First-principles data

crystal & symmetry & functional & result \\
\hline
TiAuAl$_2$ & P4/mmm & r²SCAN & volume 15.7 Å³ per atom \\
SrGeRuO$_5$ & C2/c & r²SCAN & mean Bader charge (Sr) 1.66 e; mean Bader charge (Ge) 2.43 e; mean Bader charge (Ru) 1.91 e; mean Bader charge (O) -1.20 e \\
Y$_2$Nb$_2$C$_3$ & C2/m & r²SCAN & mean interband ε2 from 800 to 2500 nm 21 \\
RbNaSnF$_6$ & P$\bar{3}$1c & r²SCAN & nearest neighbours (Sn–F) 1.98 Å; nearest neighbours (Na–F) 2.30 Å; nearest neighbours (Rb–F) 2.83 Å \\
CaGaSn & P6$_3$/mmc & r²SCAN & volume 25.6 Å³ per atom \\
SrMgAgAu$_2$ & I$\bar{4}$m2 & r²SCAN & permittivity at 633 nm (ε1) -8.7; permittivity at 633 nm (ε2) 9.3 \\
HfTiC2 & R-3m & r²SCAN & formation energy -0.99 eV per atom \\
Ca2B2O5 & P21/c & r²SCAN shifted to the HSE06 gap & onset of direct absorption at 1 per μm 7.36 eV; calculated onset above band gap 0.75 eV; onset of direct absorption at 10 per μm 8.06 eV; direct absorption at 589 nm 0.00 per μm; efficiency of an ideal solar cell 0.5 μm thick by direct absorption 0.0 % \\
NiPdZn2 & P4/mmm & r²SCAN & states at the Fermi level per eV per atom of its element (Ni 3d) 0.45; states at the Fermi level per eV per atom of its element (Pd 4d) 0.11; states at the Fermi level per eV per atom of its element (Zn 3d) 0.008 \\
Ba$_2$AgNi$_3$F$_{12}$ & C2/m & r²SCAN+U & Curie temperature 13 K; mean field temperature 22 K; Curie Weiss temperature -35 K; magnon bandwidth 12 meV; spin wave stiffness 107 meV Å²; exchange stiffness 0.17 pJ/m \\
Li$_3$NdBi$_2$S$_6$ & C2/m & r²SCAN shifted to the HSE06 gap & refractive index at long wavelengths 2.79; electronic permittivity 7.81; refractive index at 589 nm 3.06; birefringence at long wavelengths 0.131; birefringence at 589 nm 0.180; Abbe number 8.3 \\
RbTlSe2 & I4/mcm & r²SCAN+rVV10 & volume 30.5 Å³ per atom \\
WRuZn & P4/nmm & r²SCAN & mean interband ε2 from 800 to 2500 nm 27 \\
Ag$_2$ZnSnTe$_2$S$_2$ & Fmm2 & r²SCAN+rVV10 & elastic constant (C11) 81.3 GPa; elastic constant (C12) 29.6 GPa; elastic constant (C13) 41.9 GPa; elastic constant (C22) 91.6 GPa; elastic constant (C23) 50.3 GPa; elastic constant (C33) 69.9 GPa \\
SrCaYRuO6 & Pc & r²SCAN & electron mass (along a) 4.0 m_e; electron mass (along b) 4.1 m_e; electron mass (normal to the ab plane) 40 m_e \\
CuAgSb & F$\bar{4}$3m & r²SCAN & states at Fermi level with spin-orbit coupling 0.33 per eV per atom \\
LiCu(SO$_4$)(OH) & P2$_1$/m & r²SCAN & electron mass (along b) 7.5 m_e; electron mass (along a) 33 m_e \\
CaLaPt2Zn2 & P-3m1 & r²SCAN & absorption of a small sphere in water (400 to 700 nm) 22 μm²/μm³; absorption of a small sphere in water (700 to 1350 nm) 6.1 μm²/μm³ \\
Sn$_2$SeS$_3$ & Pm & r²SCAN+rVV10 & electron mass (along c) 0.35 m_e; electron mass (along b) 0.53 m_e; electron mass (along a) 0.94 m_e \\
manganotantalite (manganese tantalate) & - & r²SCAN+U & electrons per atom (filled shells, Mn 3d) 5.1; band centre from the valence band top (filled shells, Mn 3d) -2.06 eV; electrons per atom (filled shells, Ta 5d) 2.3; band centre from the valence band top (filled shells, Ta 5d) -4.90 eV; electrons per atom (filled shells, O 2p) 4.9; band centre from the valence band top (filled shells, O 2p) -3.73 eV \\
Pd$_{15}$AuIn$_4$ & P4/mmm & r²SCAN & plasma frequency 4.09 eV; rms Fermi velocity 3.87 ×10⁵ m/s; resistivity times mean free path 14.0 ×10⁻¹⁶ Ω m²; lowest plasma frequency 3.58 eV; highest plasma frequency 4.32 eV; resistivity times mean free path along best axis 12.5 ×10⁻¹⁶ Ω m² \\
CaMg2SbN & P4/mmm & r²SCAN & distance to the next valence band 0.00 eV \\
ZrTiMn & Imma & r²SCAN & log moment slope with log volume 1.00; hydrostatic bulk modulus 87.2 GPa \\
NaMg$_2$InSe$_4$ & I$\bar{4}$2m & r²SCAN + SOC & valence split off energy 0.35 eV; valence spin splitting 0.00 meV; valence spin splitting coefficient α 0.05 eV Å; conduction spin splitting 0.00 meV \\
ScHfCu$_2$Sn$_2$ & P3m1 & r²SCAN & quadrupole coupling size (Hf) 1045 MHz; highest NQR line (Hf) 224 MHz \\
La327 & Cmcm & r²SCAN+U & absorption of a small sphere in water (400 to 700 nm) 4.4 μm²/μm³; absorption of a small sphere in water (700 to 1350 nm) 12 μm²/μm³ \\
Rb$_3$NdDy$_2$S$_6$ & C2/m & r²SCAN+rVV10 & distance to the next valence band 0.00 eV \\
BaFeSi$_3$ & I4mm & r²SCAN & interband ε2 (3 eV) 15; interband ε2 (5 eV) 11 \\
La2RhIn & Cmcm & r²SCAN & colour CIELAB (L*) 74; colour CIELAB (a*) 0.00; colour CIELAB (b*) 1; colour CIELAB (C*) 2 \\
LaGe$_3$ & Cmcm & r²SCAN & interband ε2 (0.5 eV) 54; interband ε2 (0.75 eV) 45; interband ε2 (1 eV) 41; interband ε2 (1.25 eV) 24; interband ε2 (1.5 eV) 19; interband ε2 (2 eV) 13 \\
Rb$_2$HPO$_4$·2H$_2$O & P2$_1$/c & HSE & calculated least direct gap 6.58 eV; calculated band gap with spin-orbit coupling 6.56 eV \\
TiV$_3$S$_8$ & P6$_3$mc & r²SCAN & electrons per atom (filled shells, Ti 3d) 2.6; electrons per atom (filled shells, V 3d) 3.7; band centre from the Fermi level (filled shells, V 3d) -2.55 eV; electrons per atom (filled shells, S 3p) 4.5; band centre from the Fermi level (filled shells, S 3p) -3.05 eV \\